First-principles data

1. [SeO3]²⁻(aq), trigonal-pyramidal geometry, singlet state: ωB97M-V/SMD//B3LYP-D4 with no outer waters HOMO energy -8.349 eV, ε_LUMO (orbital may be diffuse) 1.382 eV, continuum-model energy of solvation -1021.2 kJ/mol, dipole moment (origin at the center of mass) 6.37 D
2. [Cu(C2H2N3)(H2O)4]⁺ dissolved in water, square pyramidal, doublet, ligand bound by 1 ring N; ligand, in any protonation state: 1,2,3-triazole: ωB97M-V/SMD//B3LYP-D4 with no outer waters HOMO energy -9.600 eV, ε_LUMO (orbital may be diffuse) -0.869 eV, continuum-model energy of solvation -325.3 kJ/mol, dipole moment (origin at the center of mass) 11.97 D